RPBE ΔSCF on r2SCAN+rVV10 geometries predicts that a surface W atom (bonded to 10 W, and to Si and I of the adsorbate; 0.1 Å above the adsorbate-free surface's top heavy atom; one of 2 alike) beside reacted SiI4 (split into Si (on W) and 4 × I (on W)) on bare W(110) (coverage 0.88 per nm²) (remark: its lab check passed, but had no case like this; other products may be lower) has a core-level W 4f7/2 binding energy (from the Fermi level, calibrated to one measured line) of 31.21 eV and a core-level W 4f7/2 binding-energy shift (relative to the substrate's own line) of -0.18 eV. LAK ΔSCF on r2SCAN geometries predicts that a W atom (bonded to 2 O at 2.08 to 2.09 Å and 7 W at 2.66 to 3.47 Å; 2.8 Å from the defect's centre; in the electrode's outer plane that the polarization points towards) at F on O's site (2.4 Å into the orthorhombic Hf0.5Zr0.5O2 from the electrode's outer plane that the polarization points towards) in a stack of W(001)/o-Hf0.5Zr0.5O2/W(001) heterostructure with excess O at an areal density of 6.0 nm⁻² (remark: atoms' shifts narrowly missed their lab check; one small model of the interface; the stack has a lower, rebuilt form) has a core-level W 4f7/2 binding energy (from the Fermi level, calibrated to one measured line) of 31.49 eV and a core-level W 4f binding-energy shift (relative to the mean line inside the electrode without the defect) of 0.46 eV.